| formula | space group | case | method | work function [eV] |
|---|---|---|---|---|
| Sr3Ir2C (1 3 1) surface | C2/c | Sr3Ir2C termination above Sr3Ir2C | r2SCAN | 2.91 |
| Np | Pnma | (001) surface, ending in Np over Np and Np | r2SCAN | 3.55 |
| ZrNi4As2 (1 0 0) surface | P42/mnm | As termination above Ni | r2SCAN | 4.84 |
| Ba7Ge6 (0 1 0) surface | Pnma | BaGe2 termination above Ba | r2SCAN | 2.37 |
| V6SiSb (1 0 0) surface | Pm-3 | V2Sb termination above V | r2SCAN | 4.15 |
| La3AlO (1 0 0) surface | Pm-3m | La2O termination above LaAl | r2SCAN+rVV10 | 2.72 |
| HfCoGa (11-21) surface | P-62m | 2 Co termination above 2 Hf | r2SCAN | 4.14 |
| alpha-PdBi2 (0 1 0) surface | - | half a plane of PdBi2 termination above PdBi2 | r2SCAN | 4.22 |
| WNi4 (1 0 1) surface | I4/m | Ni termination above Ni and W | r2SCAN | 4.74 |
| HfNb2C3 | P-3m1 | (10-11) surface, ending in half a plane of C over Nb, C and Nb | r2SCAN | 4.31 |
| LaCu13 | Fm-3c | (100) surface, ending in half a plane of La over 2 Cu | r2SCAN | 3.28 |
| Nd3Pt7Sb4 (0 0 1) surface | C2/m | half a plane of Pt termination above Sb | r2SCAN | 4.19 |
| Nb5Bi | Cmmm | (130) surface, ending in half a plane of Nb over Nb and Nb2Bi | r2SCAN | 3.65 |
| HfZr2FeCu2Al3 | Amm2 | (010) surface, ending in Zr over Cu | r2SCAN | 3.48 |
| CePt2B (0001) surface | P6222 | B termination above CePt2 | r2SCAN | 4.00 |
| NdOs4B4 (1 0 0) surface | P42/n | B termination above B and Os | r2SCAN | 5.11 |